DFT results

compound; system; functional; remark; result
substitutional C on an O site near the amorphous Al2O3/amorphous InGaZnO4 interface; 1.2 angstroms inside the InGaZnO4 (amorphous) from interface 1; HISS; "one site in one model; the glass itself may hold the carrier; includes a wider rearrangement of the stack; an unsure charge correction; its depth differs with its charge; the same calculation in HSE06 missed its lab check"; E_t − E_v (+6/+4), a-InGaZnO4 3.09 eV
oxygen vacancy near the a-SiO2/a-InGaZnO4 interface; 2.2 angstroms inside the InGaZnO4 (amorphous) from interface 2; DFT-r2SCAN; "one site in one model; one charge is only metastable; the glass itself may hold the carrier; includes a wider rearrangement of the stack; an unsure charge correction; a lower structure may be missing; the same calculation in HSE06 missed its lab check"; E_t − E_v (+2/0), a-InGaZnO4 1.86 eV
vacant Ga site near the interface of an amorphous HfO2 overlayer on amorphous InGaZnO4; 1.0 angstroms inside the InGaZnO4 (amorphous) from interface 1; DFT-HSE06; "one site in one model; one charge is only metastable; the glass itself may hold the carrier; the defect moves or rebonds away from this site; includes a wider rearrangement of the stack; this method missed its lab check"; "E_t − E_v (-1/-2), a-InGaZnO4 3.60 eV; E_t − E_v (-1/-3), a-InGaZnO4 2.74 eV"